PET-OMat-S (machine-learned potential) predicts that Ga2SnTe (I-42d) has an energy of formation of -0.16 eV/atom.
r2SCAN+rVV10 gives a Sc atom occupying an Y lattice site in YPtP (P-6m2) (1 out of 12) a density of states within about 0.4 eV of the Fermi level of 0.357 states/eV per atom.
DFT (PBEsol) gives a Ti4NbGe3(100) slab (I4/mcm) (t_film = 10.0 Å) a density of states within about 0.2 eV of the Fermi level of 0.980 states/eV per atom.
DFT (PBEsol) predicts that Cs2ZnSnTe4 (I-42m) has a bulk modulus of 18 GPa.
r2SCAN meta-GGA predicts that La2AgAl7 (P-4m2) has a lattice constant a of 4.369 Å and a lattice constant c of 11.07 Å.
PET-MAD-S 1.6 (machine-learned potential) gives an ordered CdS0.5Te0.5(11-20) slab (R3m) (t_film = 8.7 Å) a surface energy of 0.27 J/m2.
r2SCAN meta-GGA gives a Pb atom occupying a Sn lattice site (site 2 of 3) in La2Ni3IrSn4 (C222) (1 out of 12) a density of states within about 0.4 eV of the Fermi level of 0.630 states/eV per atom.
HSE06 hybrid DFT predicts that neutral Al on the Pt site in Ba2Pt6AlP (R-3m) (30-atom cell, chemical potentials of the pure elements) (remark: doubtful: it includes the strain energy of another functional's geometry) has a defect formation energy of 0.41 eV.
vdW-DF2 gives ordered PdAl0.875Ga0.125 (I4/mmm) (pair in the close arrangement) a density of states within about 0.4 eV of the Fermi level of 0.338 states/eV per atom.
SG4 gives Co4ZnGa3 (R-3m) a density of states within about 0.2 eV of the Fermi level of 0.339 states/eV per atom.
TASK gives a SrIr2Si2(100) slab (I4/mmm) (t_film = 8.2 Å) (remark: doubtful) a work function of 3.79 eV.
HLE17 predicts that Y5Ru2O12 (C2/m) has a net moment of 0.26 μB/atom.